DFT results

1. Co2NiSi6 [I4/mmm], (100) surface, 7.5 Å film: DFT-PBE work function 5.07 eV
2. WHfO4 [P4/mmm, #123]: DFT (LDA) (remark: doubtful: it includes the strain energy of another functional's geometry) energy of formation -2.89 eV per atom
3. CdZnLi2P2 [P-4m2, #115]: WC elastic constant C13 38.75 GPa, elastic constant C33 119.7 GPa, elastic constant C44 49.54 GPa
4. AuSn [Cmcm], under -1.5% of biaxial strain in the (11-20) plane: DFT (r2SCAN) density of states within about 0.4 eV of the Fermi level 0.343 states/eV per atom
5. CrH2 [Fm-3m], Zr substituting for Cr, 1 in 8: AM05 (remark: not the ground state) density of states within about 0.4 eV of the Fermi level 0.596 states/eV per atom, spin polarisation near the Fermi level 15.09 %, net spin moment of the cell 6.955 μB, largest spin moment on one atom 1.286 μB
6. NbSi2C3 [P3m1, #156], neutral vacant Si site (Va_Si) (site 1 of 2), 24-atom supercell, referenced to the pure elements: BLYP defect formation energy 4.59 eV
7. Ga4Se3S, neutral Se on the Ga site (Se_Ga) (site 4 of 4) in a sheet, 32-atom simulation cell: DFT-PBEsol (remark: doubtful) electron affinity 5.20 eV
8. ReO3-type aluminum fluoride: DFT (r2SCAN) mean electron mass 0.57 electron masses